First-principles data

Au5Zn6Ga (No. 65) by r²SCAN -> reflectance at 450 nm 74 %, reflectance at 550 nm 75 %, reflectance at 633 nm 76 %, reflectance at 650 nm 76 %
Pd3AuAl2 (No. 11) by r²SCAN -> reflectance at 450 nm 48 %, reflectance at 550 nm 56 %, reflectance at 633 nm 64 %, reflectance at 650 nm 66 %
Ca2LaCu2Al7 (R-3m) by r²SCAN -> reflectance at 450 nm 58 %, reflectance at 550 nm 61 %, reflectance at 633 nm 61 %, reflectance at 650 nm 61 %
Sr2CoN (No. 123) by r²SCAN+rVV10 -> reflectance at 450 nm 44 %, reflectance at 550 nm 43 %, reflectance at 633 nm 37 %, reflectance at 650 nm 35 %
Sr2PdAlO6 (I4/m) by r²SCAN -> reflectance at 450 nm 28 %, reflectance at 550 nm 25 %, reflectance at 633 nm 20 %, reflectance at 650 nm 19 %
HfCo2RuB (No. 123) by r²SCAN -> reflectance at 450 nm 51 %, reflectance at 550 nm 51 %, reflectance at 633 nm 49 %, reflectance at 650 nm 49 %
YZrCu (Cmcm) by r²SCAN -> reflectance at 450 nm 54 %, reflectance at 550 nm 55 %, reflectance at 633 nm 60 %, reflectance at 650 nm 60 %
MnCo3 (No. 139) by r²SCAN -> reflectance at 450 nm 57 %, reflectance at 550 nm 58 %, reflectance at 633 nm 62 %, reflectance at 650 nm 63 %
Mg7Al10 (No. 166) by r²SCAN -> reflectance at 450 nm 83 %, reflectance at 550 nm 82 %, reflectance at 633 nm 82 %, reflectance at 650 nm 82 %
WPd4Cu (Pmmm) by r²SCAN -> reflectance at 450 nm 63 %, reflectance at 550 nm 63 %, reflectance at 633 nm 63 %, reflectance at 650 nm 64 %
Sr2Ag3Zn5 (No. 72) by r²SCAN -> reflectance at 450 nm 73 %, reflectance at 550 nm 78 %, reflectance at 633 nm 78 %, reflectance at 650 nm 78 %
La2Y4Sb3N2 (No. 139) by r²SCAN+rVV10 -> reflectance at 450 nm 31 %, reflectance at 550 nm 29 %, reflectance at 633 nm 29 %, reflectance at 650 nm 28 %
MgRh3Sn2 (No. 65) by r²SCAN -> reflectance at 450 nm 48 %, reflectance at 550 nm 48 %, reflectance at 633 nm 49 %, reflectance at 650 nm 49 %
NiIrP (No. 216) by r²SCAN -> reflectance at 450 nm 42 %, reflectance at 550 nm 51 %, reflectance at 633 nm 60 %, reflectance at 650 nm 61 %
SrCaRhSi (No. 160) by r²SCAN+rVV10 -> reflectance at 450 nm 47 %, reflectance at 550 nm 49 %, reflectance at 633 nm 68 %, reflectance at 650 nm 66 %
ZrTiCu2Sn4 (No. 99) by r²SCAN -> reflectance at 450 nm 54 %, reflectance at 550 nm 55 %, reflectance at 633 nm 57 %, reflectance at 650 nm 57 %